Calculated properties

We ran HSE06 hybrid DFT on the zirconium–oxygen complex (Zr_Al–O_N) in aluminum nitride (charge -1, spin 1/2, about Cs symmetry, nucleus: Zr with 1 O at 2.11 Å and 4 N at 2.11 to 2.80 Å, part of the defect and with the most spin) (remark: hardly checked against measurements for such a metal; much of the isotropic part may be the PAW potential's error; the isotropic part is numerically unsure by about 3 MHz; the orbital term is left out, and may be large; the isotropic part lacks core polarization) and found that its ⁹¹Zr hyperfine interaction tensor eigenvalue closest to zero is 9.40 MHz, its zirconium-91 principal hyperfine coupling (intermediate in magnitude) is 17.2 MHz and its largest-magnitude principal value of the ⁹¹Zr hyperfine tensor is 59.6 MHz.

When Si on Hf's site next to Si on Hf's site in HfZrO4 (Pc) (polar orthorhombic phase, Hf and Zr in alternate (001) planes, charge -1, spin 1/2, about C1 symmetry, nucleus: Zr with 8 O at 2.15 to 2.62 Å, with the most spin) is calculated with HSE06 hybrid DFT (remark: hardly checked against measurements for such a metal; this charge is never the stable one; much of the isotropic part may be the PAW potential's error; the isotropic part is numerically unsure by about 3 MHz; the orbital term is left out, and may be large; the isotropic part lacks core polarization), the ⁹¹Zr hyperfine interaction tensor eigenvalue closest to zero is 77.8 MHz, the zirconium-91 principal hyperfine coupling (intermediate in magnitude) is 131 MHz and the largest-magnitude principal value of the ⁹¹Zr hyperfine tensor is 147 MHz.

When the hydrogen–hydrogen complex (Hᵢ–Hᵢ) in zircon-type ZrSiO₄ (charge +1, spin 1/2, about C1 symmetry, nucleus: Zr with 8 O at 2.16 to 2.49 Å, with the most spin) is calculated with HSE06 hybrid DFT (remark: hardly checked against measurements for such a metal; this charge is never the stable one; much of the isotropic part may be the PAW potential's error; the isotropic part is numerically unsure by about 3 MHz; the orbital term is left out, and may be large; the isotropic part lacks core polarization), the ⁹¹Zr hyperfine interaction tensor eigenvalue closest to zero is 116 MHz, the zirconium-91 principal hyperfine coupling (intermediate in magnitude) is 148 MHz and the largest-magnitude principal value of the ⁹¹Zr hyperfine tensor is 208 MHz.